| formula | symmetry | case | functional | average volume per atom [Å³ per atom] |
|---|---|---|---|---|
| PbFe$_{2}$TiO$_{6}$ | No. 146 | ε$_{biax}$ = +1% in the (0001) plane | SevenNet-l3i5 (machine-learned potential) | 12 |